formula  space group  case  expt.  method  remark  result
TaNbS$_{4}$  #187  -  -  PBE+D3(BJ)  -  density 5.910 g/cm³; mean distance to the nearest neighbour 2.466 Å; lattice constant a 3.301 Å; lattice constant c 11.97 Å; mean distance from the Nb site to its 6 nearest neighbours 2.466 Å
HfTi4N5  I4/m  -3% biaxial strain in the (100) plane  -  r2SCAN  -  density of states within about 0.2 eV of the Fermi level 0.409 states/eV per atom; mean in-plane stress, positive in tension -21.84 GPa
MoSSe  #156  ε$_{biax}$ = -3% in the (0001) plane  -  LDA  -  calculated smallest direct gap 1.057 eV
Ga$_{2}$SeS  #186  ε$_{biax}$ = -1% in the (0001) plane  -  PBE+D3(BJ)  -  hole mass (harmonic mean over directions) 0.341 m_e; energy relative to the unstrained cell 2.023 meV/atom; mean in-plane stress, positive in tension -1.276 GPa
Ba$_{2}$TaSnO$_{6}$  #123  at the lattice parameters of Sr$_{2}$TaSnO$_{6}$  -  LDA  -  density of states within about 0.2 eV of the Fermi level 0.385 states/eV per atom
Si$_{5}$C$_{3}$  #8  ε$_{biax}$ = -1.6% in the (001) plane  -  Tersoff (force field)  -  volume 12 Å³/atom
full-Heusler NbFe$_{2}$Al  -  ε$_{biax}$ = +0.75% in the (001) plane  -  PET-OMat-S (machine-learned potential)  -  energy relative to the unstrained cell 1.972 meV/atom; mean in-plane stress, positive in tension 3.214 GPa
Si2CO6  C222  at 7.5 GPa  -  PBEsol  -  volume 11 Å³/atom
Ga$_{2}$Al$_{3}$As$_{5}$  #160  -  -  rSCAN  -  hole mass (harmonic mean over directions) 0.211 m_e
In3Ga4As3Sb4  R3m  +1.5% uniaxial strain along [0001]  -  PBE  -  volume 30 Å³/atom
Cs2Ag2SiGeO6  C2  -  -  MACE-MPA-0+D3(BJ) (machine-learned potential)  -  shear modulus (Hill average) 19.89 GPa; Young's modulus (Hill average) 51.35 GPa
MnSe (manganese selenide)  #194  at the lattice parameters of MnTe  unstrained MnSe (NaCl type, Fm-3m): band gap = 2.5 eV  PBE  -  calculated band gap 0.9 eV
BaSrH$_{4}$  #123  -  -  HSE06@PBE  -  calculated smallest direct gap 1.909 eV
θ-alumina  -  ε$_{biax}$ = +4.5% in the (001) plane  -  PBE  -  mean in-plane stress, positive in tension 16.25 GPa
In$_{2}$Al$_{2}$PBi$_{3}$  #25  ε$_{biax}$ = +2.4% in the (010) plane  -  MACE-MPA-0 (machine-learned potential)  -  volume 33 Å³/atom
FeNbSe$_{4}$  #187  -  -  PBE  -  calculated band gap 0.0 eV
Sn$_{2}$Ge$_{4}$Se$_{3}$Te$_{3}$  #8  -  -  PBEsol  -  calculated smallest direct gap 0.223 eV
HfTiGe$_{2}$  #38  ε$_{biax}$ = +1% in the (001) plane  -  PBEsol  -  lattice constant a 7.535 Å; lattice constant b 3.837 Å; lattice constant c 4.716 Å; density 9.052 g/cm³; mean distance to the nearest neighbour 2.659 Å; shortest distance from Ti to its first shell of neighbours 2.627 Å
Ga$_{3}$As$_{2}$P  #119  -  -  r2SCAN  -  volume 22 Å³/atom
KZn2BO3Cl2  R32  +1.6% biaxial strain in the (0001) plane, other dimensions held  -  PBEsol  -  calculated smallest direct gap 4.162 eV
CaCH$_{2}$S$_{3}$Cl  #12  -  -  HSE06@PBE  -  calculated band gap 1.3 eV
HfZrMo$_{2}$N$_{4}$  #25  ordering with Pmm2 symmetry, 62% of pairs unlike  -  revPBE  doubtful: it includes the strain energy of another functional's geometry  energy relative to the Pmm2 order with 46% unlike pairs -142.9 meV/atom
Ti$_{2}$NbVS$_{8}$  #47  -  -  PBE  -  volume 20 Å³/atom
Sb$_{2}$TeSe  #156  -  -  rev-vdW-DF2  doubtful: the gap is so narrow that the bands may be crossed or inverted  calculated smallest direct gap 0.091 eV